Task: estimate the HSE06 result for tetragonal ZrTiCo2Cu2In2 (space group P-4m2) (-0.8% equibiaxial strain in (110)).
Answer: volume 14.9 Å³ per atom